Computed values

Co (P63/mmc), in uniaxial strain normal to (11-20), lateral lattice held by GGA-PBEsol (remark: not checked against measurements; approximate; only a few wavevectors were tested) => true stress at the first instability (an elastic one) 26.1 GPa, engineering tensile strain at the first instability 11.8 %
RuSi (Pm-3m), in biaxial tension in (110), equal strains in the plane, free along its normal by r²SCAN (remark: not checked against measurements; run without spin, though a magnetic state lies lower at the highest stress; approximate; only a few wavevectors were tested) => true stress at the first instability (by a soft phonon) 16.9 GPa, engineering biaxial strain at the first instability 5.0 %
zinc(II) sulfide (F4̄3m), under [100] uniaxial tensile stress by r²SCAN (remark: not checked against measurements; approximate; only a few wavevectors were tested) => true stress at the first instability (by a soft phonon) 24.6 GPa, engineering tensile strain at the first instability 30.8 %
zirconium monocarbide (Fm3̄m), under [110] uniaxial tensile stress by r²SCAN (remark: not checked against measurements; approximate; only a few wavevectors were tested) => true stress at the first instability (by a soft phonon) 41.9 GPa, engineering tensile strain at the first instability 14.6 %
titanium monoaluminide (P4/mmm), L1₀, (111)[112̄] shear, other stresses relaxed by r²SCAN (remark: not checked against measurements; run without spin, though a magnetic state lies lower at the highest stress; approximate; only a few wavevectors were tested) => true stress at the first instability (by a soft phonon) 4.92 GPa, engineering shear strain at the first instability 13.4 %